Q: What does HSE06 give for monoclinic La2NS (C2/m, #12)?
A: The calculated E_gap is 0.00 eV.

Q: What does r2SCAN give for trigonal Sc4Ag3Au2 (P-3m1, #164)?
A: The d_NN(Ag–Ag) is 2.74 Å, the minimum Sc–Au interatomic distance is 2.77 Å and the minimum Sc–Ag interatomic distance is 2.95 Å.

Q: What does r2SCAN give for rhombohedral HfZr2NbZn8 (R3m, #160)?
A: The zinc 3d occupation number per atom is 9.9 and the normalized first moment of the occupied Zn 3d projected density of states about E_F is -7.40 eV.

Q: What does r2SCAN give for tetragonal Sc2TiNi2 (P4/mbm, #127)?
A: The R at λ = 450 nm is 52 %, the R at λ = 550 nm is 52 %, the R at λ = 633 nm is 53 % and the R at λ = 650 nm is 54 %.

Task: estimate the r2SCAN result for monoclinic Mg5In5Ga2 (C2/m, #12).
Answer: heat of formation -0.08 eV per atom

Q: What does r2SCAN give for Al3CrS6 (R3)?
A: The bulk modulus B_0 is 79 GPa.

Q: What does r2SCAN give for orthorhombic MnFe2Sn3 (Cmmm, #65)?
A: The manganese 3d occupation number per atom is 5.8, the normalized first moment of the occupied Mn 3d projected density of states about E_F is -2.64 eV, the iron 3d occupation number per atom is 6.8, the normalized first moment of the occupied Fe 3d projected density of states about E_F is -2.63 eV, the tin 5s occupation number per atom is 1.5 and the normalized first moment of the occupied Sn 5s projected density of states about E_F is -7.90 eV.

Q: What does r2SCAN give for orthorhombic La2CoRh (Amm2, #38)?
A: The EFG tensor eigenvalue V_zz for Co is 1.39 ×10²¹ V/m², the asymmetry parameter of the electric field gradient at Co is 0.46, the Co NQCC (absolute value) is 14.2 MHz, the highest nuclear quadrupole resonance frequency of cobalt is 2.97 MHz, the EFG tensor eigenvalue V_zz for Rh is -7.67 ×10²¹ V/m² and the asymmetry parameter of the electric field gradient at Rh is 0.80.

Q: What does r2SCAN give for CaEu2TeO6 (R-3)?
A: The heat of formation is -2.56 eV per atom.

Task: estimate the r2SCAN result for tetragonal Ta2CoRh (P4/mmm, #123).
Answer: bandwidth of hyperbolic dispersion 0.00 eV and absorptive part ε_2 of the interband dielectric function averaged from 800 to 2500 nm 39

Task: estimate the r2SCAN result for tetragonal SrAl3Ge (I4mm, #107).
Answer: mean Bader charge on strontium atoms 1.35 e, mean Bader charge on aluminum atoms 0.29 e and mean Bader charge on germanium atoms -2.21 e

Task: estimate the r2SCAN+U result for tetragonal Tl4PuO5 (I4/m, #87).
Answer: absolute local spin moment on Pu including SOC 1.87 μB

Task: estimate the r2SCAN result for rhombohedral Sr2PdZnAl6 (R-3, #148).
Answer: ε_2^inter(0.5 eV) 44, ε_2^inter(0.75 eV) 41, ε_2^inter(1 eV) 38, ε_2^inter(1.25 eV) 39, ε_2^inter(1.5 eV) 34 and ε_2^inter(2 eV) 25

Task: estimate the r2SCAN+U+rVV10 result for Ag2CuPdCl6 (P1).
Answer: heat of formation -0.62 eV per atom

Q: What does r2SCAN give for orthorhombic Ac2InSbO7 (Imma, #74)?
A: The effective mass of electrons is 0.33 m_0.

Task: estimate the r2SCAN result for C16H11Cl2NOS (P-1).
Answer: electronic band gap at the r2SCAN level without SOC 2.85 eV

Task: estimate the r2SCAN result for Y4PtAl (F-43m).
Answer: yttrium 4d occupation number per atom 2.0, normalized first moment of the occupied Y 4d projected density of states about E_F -1.68 eV, platinum 5d occupation number per atom 8.9, normalized first moment of the occupied Pt 5d projected density of states about E_F -3.88 eV, aluminum 3p occupation number per atom 2.4 and normalized first moment of the occupied Al 3p projected density of states about E_F -2.11 eV

Task: estimate the r2SCAN+rVV10 result for tetragonal Cs3Pu2Br5Cl2 (I4/mmm, #139).
Answer: absolute local spin moment on Pu including SOC 5.14 μB

Q: What does r2SCAN + SOC give for BaLaReN4 (P21/m)?
A: The r²SCAN bandgap including SOC is 2.57 eV.

Q: What does r2SCAN give for orthorhombic CaMg6Zn6 (Immm, #71)?
A: The C11 is 102 GPa, the C12 is 35.4 GPa, the C13 is 31.2 GPa, the C22 is 109 GPa, the C23 is 19.5 GPa and the C33 is 114 GPa.

Q: What does r2SCAN + SOC give for Li3PaSe4 (P2/c)?
A: The spin-splitting energy ΔE (VB) is 0.00 meV, the linear spin-splitting coefficient for holes is 0.00 eV Å, the spin splitting of the conduction band is 0.00 meV and the linear spin-splitting coefficient of the conduction band is 0.00 eV Å.

Task: estimate the HSE06 result for orthorhombic Tl2AgBr2Cl2 (Pmm2, #25).
Answer: calculated min. direct gap 1.01 eV and calculated SOC-corrected band gap 0.89 eV

Task: estimate the r2SCAN+rVV10 result for trigonal Ac6MnGe2S14 (P3, #143).
Answer: EFG tensor eigenvalue V_zz for Mn 0.26 ×10²¹ V/m², asymmetry parameter of the electric field gradient at Mn 0.00, Mn NQCC (absolute value) 2.09 MHz and highest nuclear quadrupole resonance frequency of manganese 0.626 MHz

Q: What does r2SCAN+rVV10 give for tetragonal CsGdTe4 (P4/nbm, #125)?
A: The effective mass of holes in the a–b plane is 0.32 m_0.